DFT results

At the PET-OMAD-S (machine-learned potential) level, cubic GeSn5N8 (F-43m) (remark: without LO-TO splitting) shows an ω_max(Γ) of 759 1/cm.

At the r²SCAN level, orthorhombic PtSbSe (Pmn21) (remark: without LO-TO splitting) shows an ω_max(Γ) of 209 1/cm.

At the MACE-MPA-0 (machine-learned potential) level, TiW2CrN2 (P4mm) (remark: without LO-TO splitting) shows an ω_max(Γ) of 554 1/cm.

According to r2SCAN+D3(BJ), monoclinic C2H4N4 (P21/c) (remark: without LO-TO splitting) has an ω_max(Γ) of 3340 1/cm.

At the PBEsol level, cubic TaTi2 (Fd-3m) (remark: without LO-TO splitting) shows an ω_max(Γ) of 353 1/cm.

At the r2SCAN+D3(BJ) level, monoclinic C10H12N2 (Cc) (remark: without LO-TO splitting) shows an ω_max(Γ) of 3190 1/cm.

According to r²SCAN, tetragonal MnRh2In (P4/mmm) (-1% biaxial strain parallel to (001)) (remark: without LO-TO splitting) has an ω_max(Γ) of 249 1/cm.

At the PBEsol level, rhombohedral TaIr3 (R-3m) (remark: without LO-TO splitting) shows an ω_max(Γ) of 214 1/cm.

At the SevenNet-l3i5 (machine-learned potential) level, Cd4ZnSeTe4 (R3m) (remark: without LO-TO splitting) shows an ω_max(Γ) of 170 1/cm.

At the MACE-MPA-0 (machine-learned potential) level, Sr2SnIrO6 (C2/m) (remark: without LO-TO splitting) shows an ω_max(Γ) of 653 1/cm.

According to PET-OMat-S (machine-learned potential), RuCo2IrRh2Al6 (Pmm2) (remark: without LO-TO splitting) has an ω_max(Γ) of 410 1/cm.

At the PBEsol level, tetragonal KCdCl2Br (P4/mmm) (remark: without LO-TO splitting) shows an ω_max(Γ) of 253 1/cm.

According to PET-OMat-S (machine-learned potential), monoclinic La8As2Sb2SeS3 (C2/m) (remark: without LO-TO splitting) has an ω_max(Γ) of 221 1/cm.

According to PBEsol, tetragonal TiFe2Al (P4/mmm) (-0.75% biaxial strain parallel to (100)) (remark: without LO-TO splitting) has an ω_max(Γ) of 377 1/cm.

According to PET-OMat-S (machine-learned potential), cubic TaCu (Pm-3m) (remark: without LO-TO splitting) has an ω_max(Γ) of 155 1/cm.

According to EAM (force field), Fe3Pt2PdNi2 (Pmmm) (remark: without LO-TO splitting) has an ω_max(Γ) of 272 1/cm.

According to PBEsol, monoclinic Pb3Sn2HgSe6 (C2/m) (remark: without LO-TO splitting) has an ω_max(Γ) of 145 1/cm.

At the PET-MAD-S 1.6 (machine-learned potential) level, tetragonal La12In3Al (P4/mmm) (remark: without LO-TO splitting) shows an ω_max(Γ) of 194 1/cm.

At the PBEsol level, tetragonal Au2CuIn (I4/mmm) (remark: without LO-TO splitting) shows an ω_max(Γ) of 163 1/cm.

According to SevenNet-0 (machine-learned potential), MgSc2SnO6 (P-6m2) (remark: without LO-TO splitting) has an ω_max(Γ) of 694 1/cm.

At the MACE-MPA-0 (machine-learned potential) level, Ga3Al4N3As4 (Imm2) (remark: doubtful: it relaxed to a cell whose proportions differ from the given one's by over 8%; without LO-TO splitting) shows an ω_max(Γ) of 530 1/cm.

At the rVV10 level, monoclinic C8H6N2S6 (P21/c) (remark: without LO-TO splitting) shows an ω_max(Γ) of 3076 1/cm.

According to PET-OMat-S (machine-learned potential), hexagonal Cu6In2SnSb (P-6m2) (remark: without LO-TO splitting) has an ω_max(Γ) of 217 1/cm.

According to PET-OMAD-S+D3(BJ) (machine-learned potential), hexagonal SrGa2P2 (P63/mmc) (remark: without LO-TO splitting) has an ω_max(Γ) of 326 1/cm.

According to GFN1-xTB (tight binding), Pb5STe4 (R-3m) (remark: without LO-TO splitting) has an ω_max(Γ) of 256 1/cm.

According to PBEsol, orthorhombic Hf2TiSiO8 (Cmm2) (-1% biaxial strain parallel to (001)) (remark: without LO-TO splitting) has an ω_max(Γ) of 853 1/cm.

According to PET-OMat-S (machine-learned potential), monoclinic VCo3Pd2 (C2/m) (remark: without LO-TO splitting) has an ω_max(Γ) of 242 1/cm.

At the r²SCAN level, tetragonal CuIn5S4Se4 (P-42m) (remark: without LO-TO splitting) shows an ω_max(Γ) of 350 1/cm.

At the PET-OMat-S (machine-learned potential) level, Fe2Co9Cu (P4/mmm) (remark: without LO-TO splitting) shows an ω_max(Γ) of 271 1/cm.

According to PBEsol, tetragonal TaPd5Zn4 (P4/mmm) (remark: without LO-TO splitting) has an ω_max(Γ) of 216 1/cm.

At the SevenNet-0 (machine-learned potential) level, trigonal HgZnSeTe (P3m1) (remark: without LO-TO splitting) shows an ω_max(Γ) of 167 1/cm.

At the PBEsol level, hexagonal CsHF2 (P63/mmc) (remark: without LO-TO splitting) shows an ω_max(Γ) of 1964 1/cm.